Task: estimate the DFT (r2SCAN) result for a B dopant on a C site (next to 4 Si) in GeSi2C2Sn [P3m1] (1 in 8).
Answer: substitution energy E_sub -0.79 eV

Q: What does DFT (PBEsol) give for a neutral Al vacancy (site 2 of 5) in InAl5N6 [Cm] (24-atom cell)?
A: The largest local spin magnetic moment μ_spin is 0.449 μB.

Task: estimate the DFT (PBE) result for a (010)-oriented MoSi2C3 surface [Imm2] (4.8 Å film).
Answer: surface energy 1.54 J/m²

Task: estimate the r²SCAN+D3(BJ)-ATM result for ZrSiO4 [P2].
Answer: mean clamped-ion dielectric constant 2.745 and polarization-averaged long-wavelength refractive index 1.657
In the lab, ZrSiO4 (phase not stated) shows an electronic permittivity of 3.8 (from refractive index squared). In the lab, ZrSiO4 (zircon, I41/amd) shows a refractive index of 1.95 (average).

Q: What does DFT (PBE) give for a neutral Y vacancy in Y2O3 [R-3c] (30-atom cell)?
A: The cell spin magnetic moment is 3 μB and the largest local spin magnetic moment μ_spin is 0.458 μB.

Q: What does revPBE+D3(BJ) give for Mg6AlSn [P-6m2]?
A: The calculated band gap Eg is 0.00 eV.

Task: estimate the DFT (PBE) result for a (010)-oriented HfZrN2 surface [C2/m] (6.4 Å film).
Answer: WF 3.81 eV

Task: estimate the DFT (PBE) result for a (110)-oriented Heusler Ni2MnSn surface (4.2 Å film).
Answer: WF 4.13 eV

Q: What does hybrid DFT (HSE06) give for Cu substituting for Zn (site 2 of 2) in MgZnO2 [P3m1] (1 in 8)?
A: The calculated widest DOS gap near the Fermi level EF is 1.561 eV, the calculated energy separation between the highest filled and lowest empty states is 0.000 eV, the cell spin magnetic moment is 1 μB and the largest local spin magnetic moment μ_spin is 0.622 μB.
When Mg0.5Zn0.5O (alloy) is measured, the band gap is 4.5 eV (film, metastable solid solution).

Task: estimate the HSE06@PBE result for a (11-20)-oriented NaLiAl2S4 surface [P3m1] (9.6 Å film).
Answer: CBM depth below vacuum 3.15 eV

Q: What does DFT (r2SCAN) give for a Sr dopant on a Rb site in CsRbSb2O6 [Fm-3m] (1 in 4)?
A: The near-Fermi-level density of states (DOS, window half-width ≈ 0.4 eV) is 0.030 states/eV per atom.

Task: estimate the PBEsol+D3 result for TlGaS2 [P3m1].
Answer: calculated band gap Eg 0.23 eV
Measurements on TlGaS2 (C2/c) find a band gap of 2.45 eV (direct).

Task: estimate the RPBE+D3 result for 2H-SiC [P63mc] (under +1.5% of biaxial strain in the (0001) plane).
Answer: calculated widest DOS gap near the Fermi level EF 2.481 eV and calculated energy separation between the highest filled and lowest empty states 2.481 eV
Measurements on unstrained SiC (2H, P63mc) find a band gap of 3.33 eV.

Q: What does DFT (r2SCAN) give for a (110)-oriented B3 ZnO surface (8.0 Å film)?
A: The surface energy is 1.16 J/m².

Q: What does LAK give for neutral antisite Se on the Sn sublattice in stannite-type Cu2HgSnSe4 (32-atom cell)?
A: The calculated widest DOS gap near the Fermi level EF is 0.265 eV and the calculated energy separation between the highest filled and lowest empty states is 0.265 eV.
In experiments on undoped Cu2HgSnSe4 (tetragonal, I-42m), the band gap is 0.17 eV.

Q: What does PET-OMat-S (machine-learned potential) give for Sc2YN3 [I4/mmm]?
A: The volume per atom is 12.7 Å3/atom.

Task: estimate the DFT (PBEsol) result for a Sb dopant on a Ge site (site 2 of 2) in Ge5SiN8 [I-4] (1 in 10) (remark: doubtful).
Answer: cell spin magnetic moment 0.422 μB and largest local spin magnetic moment μ_spin 0.188 μB

Q: What does DFT (PBEsol) give for the (110) surface of B2 NiAl [Pm-3m] (4.0 Å film)?
A: The mean nearest-neighbour distance is 2.449 Å, the slab thickness between the outermost nuclei is 2.145 Å and the minimum interatomic distance is 2.449 Å.

Task: estimate the LAK result for Ru3Al2Si [P-3m1] (remark: doubtful: it includes the strain energy of another functional's geometry).
Answer: E_form -0.76 eV per atom

Q: What does PBE+D3(BJ) give for a nanosheet of Sn2S3Se [Pm] (1 layer)?
A: The E_form is -0.40 eV per atom.

Task: estimate the DFT (PBE) result for the (010) surface plane of modderite (CoAs) (5.2 Å film).
Answer: near-Fermi-level density of states (DOS, window half-width ≈ 0.4 eV) 0.875 states/eV per atom, spin polarization near EF -17.02 % and largest local spin magnetic moment μ_spin 0.575 μB

Task: estimate the DFT (PBEsol) result for a (100)-oriented HfSiS surface [P4/nmm] (3.5 Å film).
Answer: WF 4.59 eV

Q: What does DFT (PBE) give for C40 NbSi2?
A: The near-Fermi-level density of states (DOS, window half-width ≈ 0.2 eV) is 0.368 states/eV per atom.

Q: What does PBE0 give for neutral antisite Sb on the In sublattice (next to 1 As, 1 P and 2 Sb) in In4PAs2Sb [Pm] (32-atom cell)?
A: The cell spin magnetic moment is 0.000 μB and the largest local spin magnetic moment μ_spin is 0.000 μB.